formula, space group, case, functional, remark, result
hexagonal YGa₂, "P6/mmm, hexagonal", structure optimized with r2SCAN, LAK + Boltzmann transport with a constant mean free path, not checked against measurements; the lattice has imaginary phonons at 295 K in one or more functionals, "transverse ordinary magnetoresistance Δρ/ρ_0 (three-axis mean, B × mean free path = 100 T·nm) 0.60 %; transverse ordinary magnetoresistance Δρ/ρ_0 (three-axis mean, B × mean free path = 1000 T·nm) 24 %; longitudinal orbital MR ratio [ρ(B) − ρ(0)]/ρ(0) at Bℓ = 100 T nm, three-axis mean 0.25 %; longitudinal orbital MR ratio [ρ(B) − ρ(0)]/ρ(0) at Bℓ = 1000 T nm, three-axis mean 12 %"
gas-phase ion-pair formation e⁻ + InMe2(OSiH3) → InMe2⁺ + SiH3O⁻ + e⁻, -, -, PBE0-D3(BJ)//ωB97X-D3(BJ), not checked against measurements, thermochemical threshold at 0 K 6.87 eV
reaction NbH3Cp2(g) + 2 SiCl4(g) + 23/6 H2(g) → NbSi2(s) + CpH(g) + 5/3 CH3CCH(g) + 8 HCl(g), -, -, r²SCAN+rVV10//rev-vdW-DF2, "this method missed its lab check, putting depositions too far uphill", ΔE_elec of reaction 8.18 eV; reaction free energy at 200 °C with each gas at 1 bar 5.01 eV; reaction free energy at 300 °C with each gas at 1 bar 4.33 eV; reaction free energy at 400 °C with each gas at 1 bar 3.67 eV
amorphous TiO2 with 4.1 OH per nm², -, "reaction [C4H10O3P]H* + HfCl4 → [C4H10O3P]HfCl3* + HCl at a full inhibitor layer of butylphosphonic acid (bound by BuPO3H2 + OH* → PC4H10O3* + H2O; 3.4 per nm²), less one molecule per cell,, 1.46 nm² cell", HSE06-D3(BJ)//r²SCAN+rVV10, not checked against measurements; one patch of a glass that a learned potential made; the reference layer relaxed to a lower form; the separated products may be too high, "ΔE, separated reactants → separated products -0.98 eV"
amorphous oxide with a metal composition of In:Ga:Zn = 5:1:3, -, "In atom (with a share of the trapped electrons; neighbours O at 2.06, 2.17, 2.30 and 2.39 Å; nearest metal In at 2.92 Å; 1.68 Å from the defect) at an O vacancy (charge 0; the missing O was bonded to 3 In and 1 Zn; nearest metals In at 1.7 Å, In at 1.8 Å, In at 2.7 Å, Zn at 2.7 Å and In at 3.6 Å)", DFT (r2SCAN), a learned potential made the glass, "gain ΔN_s in sphere-integrated s-state occupation, referenced to the same atom in the defect-free system 0.09"
CH4 adsorbed on bare InP(110), -, "coverage 0.68 per nm², intact", ωB97M-V//r²SCAN+rVV10, the same calculation in r2SCAN+rVV10 missed its lab check, binding energy to the surface (negative if bound) -0.26 eV
polar Pca2₁ HfO₂ containing Gd on 6.25% of cation sites together with compensating O-site vacancies on 1.56% of O sites, -, "film orientation (111), biaxial strain -2%, alloy model: one Hf₃₀Gd₂O₆₃ SQS, domain state: single, tensor axes: 1 = long axis, 3 = P direction from the fluorite reference", DFT (PBEsol), not checked against measurements, "substrate-clamped piezoelectric constant d33,f in the out-of-plane direction -3.21 pm/V"
"hydroxylated monoclinic HfO2(-111), with 2.3 terminal OH and 2.3 bridging OH per nm²", -, "surface O atom (bonded to 2 H and Hf; donating an H bond to O; 0.1 Å above the adsorbate-free surface's top heavy atom) beside reacted HCl (split into Cl (on Hf) and H (on O)), coverage 0.76 per nm²", r²SCAN+rVV10, other products may be lower, minimum O–H bond length 0.96 Å; longest O-H bond distance 1.00 Å; O–Hf bond length 2.25 Å; H-bond distance between its own H and the accepting O atom 1.68 Å